Relaxed structures from a DFT study of the aqueous cleavage of the Ge-O bond of Ge(OH)3-OSiH3 (a cluster model of SiGe's oxide) by water; 4 further explicit waters

They can include metastable forms and fragments. Learned potentials proposed many of the starting structures.

The reactants' complex (1 Ge, 16 H, 9 O and 1 Si atoms, singlet), relaxed in B3LYP-D4 in a continuum of water:
27
pbc="F F F"
O 1.129 -1.09 -1.021
Ge -0.622 -0.852 -1.097
O -1.575 -1.99 -0.139
O -1.092 0.799 -0.632
O -1.096 -1.157 -2.772
Si -0.353 -1.277 -4.241
O 1.349 1.864 1.93
O 0.964 2.531 -0.714
O -1.293 1.142 2.083
O 1.826 -0.871 1.575
O -0.783 -1.512 2.435
H 1.458 -1.006 -0.081
H -1.355 -1.906 0.824
H -0.341 1.446 -0.759
H 0.491 -2.496 -4.301
H 0.497 -0.087 -4.497
H -1.421 -1.359 -5.264
H 1.716 2.435 2.622
H 0.395 1.739 2.15
H 1.237 2.376 0.223
H 1.697 2.192 -1.25
H -1.368 1.06 1.1
H -2.051 1.671 2.373
H 0.996 -1.21 1.974
H 1.792 0.096 1.754
H -1.123 -1.968 3.22
H -1.075 -0.572 2.507

The products' complex (1 Ge, 16 H, 9 O and 1 Si atoms, singlet), relaxed in B3LYP-D4 in a continuum of water:
27
pbc="F F F"
O 1.985 0.329 2.264
Ge 0.695 0.945 1.194
O 0.559 2.686 1.438
O -0.69 -0.013 1.722
O 1.19 -2.028 -0.776
Si -0.185 -2.889 -1.115
O -1.229 3.743 -0.297
O 2.422 -2.33 1.553
O -2.688 0.081 -0.111
O -1.156 1.503 -1.898
O 1.066 0.666 -0.53
H 2.797 0.862 2.228
H -0.106 3.099 0.82
H -1.434 -0.003 1.059
H -1.063 -2.983 0.078
H -0.878 -2.161 -2.2
H 0.151 -4.263 -1.57
H -2.11 3.805 0.103
H 1.136 -0.31 -0.707
H 3.369 -2.521 1.478
H 2.367 -1.404 1.886
H -2.94 -0.793 -0.445
H -2.24 0.53 -0.866
H -1.122 1.467 -2.865
H -1.296 3.01 -0.955
H 1.681 -2.212 0.079
H -0.281 1.184 -1.568

An intermediate (1 Ge, 16 H, 9 O and 1 Si atoms, singlet), relaxed in B3LYP-D4 in a continuum of water:
27
pbc="F F F"
O -1.268 2.264 1.827
Ge -0.469 0.808 1.164
O -1.134 0.011 -0.29
O 0.554 2.223 -0.156
O -1.236 -0.332 2.36
Si -2.349 -1.528 2.269
O 2.457 -1.14 -0.318
O 0.06 -2.414 -0.904
O -0.522 0.9 -2.801
O 2.098 0.969 -1.927
O 1.238 0.469 1.636
H -0.913 3.087 1.457
H -0.921 0.428 -1.165
H -0.064 2.713 -0.724
H -2.664 -1.961 3.655
H -1.837 -2.703 1.516
H -3.605 -1.071 1.619
H 1.682 -1.707 -0.546
H 2.346 0.144 -1.422
H -0.22 -3.082 -0.26
H -0.442 -1.601 -0.654
H 0.456 0.885 -2.704
H -0.727 0.192 -3.43
H 1.204 1.8 -0.79
H 2.921 1.354 -2.264
H 1.229 -0.108 2.417
H 2.125 -0.603 0.436

An intermediate (1 Ge, 16 H, 9 O and 1 Si atoms, singlet), relaxed in B3LYP-D4 in a continuum of water:
27
pbc="F F F"
O -1.69 1.954 1.349
Ge -0.502 0.929 0.444
O -0.846 0.466 -1.303
O 0.513 2.416 -0.15
O -1.443 -0.614 1.009
Si -2.5 -0.813 2.246
O 1.413 -0.306 -2.319
O -0.646 -2.936 -0.168
O 1.846 -1.842 -0.348
O 2.599 1.864 -1.696
O 0.998 0.269 1.24
H -1.422 2.886 1.328
H 0.477 -0.009 -2.04
H -0.031 3.043 -0.65
H -3.818 -0.181 1.975
H -1.977 -0.275 3.529
H -2.72 -2.274 2.411
H 1.992 0.528 -2.131
H 1.662 -0.994 -1.573
H -1.096 -3.008 -1.023
H -0.983 -2.093 0.232
H 1.014 -2.381 -0.335
H 1.712 0.923 1.179
H 1.866 2.134 -1.065
H 3.388 1.74 -1.145
H 1.659 -1.143 0.325
H -1.464 -0.283 -1.32

An intermediate (1 Ge, 16 H, 9 O and 1 Si atoms, singlet), relaxed in B3LYP-D4 in a continuum of water:
27
pbc="F F F"
O -1.719 1.781 1.354
Ge -0.45 1.009 0.348
O -0.892 0.476 -1.313
O 0.471 2.514 -0.188
O -1.433 -0.728 1.019
Si -2.527 -0.859 2.29
O 1.488 -0.245 -2.663
O -0.544 -2.869 -0.032
O 1.902 -1.853 -0.436
O 2.745 2.022 -1.63
O 0.987 0.278 1.151
H -1.548 2.731 1.453
H 0.599 -0.021 -2.314
H -0.083 3.124 -0.698
H -3.809 -0.218 1.932
H -1.957 -0.26 3.514
H -2.73 -2.314 2.486
H 2.035 0.526 -2.382
H 1.842 -1.38 -1.301
H -0.985 -3.055 -0.876
H -1.093 -1.606 0.591
H 0.388 -2.597 -0.268
H 1.726 0.909 1.124
H 1.954 2.235 -1.073
H 3.45 1.817 -0.997
H 1.692 -1.143 0.211
H -1.507 -0.274 -1.301
